Calculated properties

## the aqueous cleavage of the Sn-O bond of Sn(CH3)2(OH)-OSn(OH)2CH3 (a cluster model of a tin-oxo resist) by HCl, 3 further explicit waters, etchant at 1 mol/L, its parts already together, a path on which the metal first binds the new group
r2SCAN-D4/SMD//B3LYP-D4 results
remark: this method missed its lab check; includes the metal's uptake of water; the metal may hold too few waters; forms with a further bridge, which can be much lower, were left out
G(reactant complex) − G(separated reactants) at 25 °C: -50.5 kJ/mol
free energy at 25 °C of the intermediate with the bond unbroken and a new non-aqua ligand on the metal centre, relative to the isolated reactants: -52.5 kJ/mol
ΔG<sub>PC</sub> relative to isolated reactants (T = 25 °C): -43.2 kJ/mol

## Si–O bond cleavage in Si(GeH<sub>3</sub>)<sub>3</sub>-OH (a cluster model of SiGe) by HF in aqueous solution, with 3 extra explicit water molecules and 1 M etchant, via an associative route
ωB97M-V/C-PCM//B3LYP-D4 results
remark: this method missed its lab check
G(reactant complex) − G(separated reactants) at 25 °C: 25.7 kJ/mol
ΔG of the adduct intermediate with respect to the separate reactants at 25 °C: 70.7 kJ/mol
ΔG‡ of TS2 (Si–O scission with 2 H transfers, 25 °C) measured from the separated reactants: 66.0 kJ/mol
ΔG<sub>PC</sub> relative to isolated reactants (T = 25 °C): 14.1 kJ/mol

## aqueous reaction of the HF<sub>2</sub>⁻ ion with Ti(OH)<sub>3</sub>-NHTi(OH)<sub>3</sub> (a model cluster for the oxidised surface of titanium nitride) that breaks the Ti–N bond, microsolvated by 3 extra waters, 1 mol/L etchant, metal binds the entering ligand first
PBE0-D3(BJ)/SMD//B3LYP-D4 results
remark: this method missed its lab check; includes the metal's uptake of water; the metal may hold too few waters; forms with a further bridge, which can be much lower, were left out
G(reactant complex) − G(separated reactants) at 25 °C: -11.6 kJ/mol
Gibbs free energy change at 25 °C from the separated reactants to transition state 1 (Ti-F bond-forming step): 0.7 kJ/mol
Gibbs energy of the 2nd intermediate with respect to the infinitely separated reactants at 25 °C (bond retained, new group other than water coordinated to the metal): -63.8 kJ/mol
TS3 free energy vs. free reactants (Ti-N bond rupture, 25 °C): -53.5 kJ/mol

## the aqueous cleavage of the B-O bond of BF2-OSi(OH)3 (a cluster model of borosilicate glass) by HF with HCl, 3 further explicit waters, etchant at 1 mol/L, its parts already together, associative path
LC-ωPBE-D3(BJ)/SMD//B3LYP-D4 results
remark: this method missed its lab check
G(reactant complex) − G(separated reactants) at 25 °C: 20.1 kJ/mol
G<sub>rel</sub> of the 1st intermediate (adduct, T = 25 °C, referenced to separated reactants): -29.3 kJ/mol
G(INT2, adduct) − G(separated reactants) at 25 °C: -22.7 kJ/mol
ΔG<sub>PC</sub> relative to isolated reactants (T = 25 °C): -27.2 kJ/mol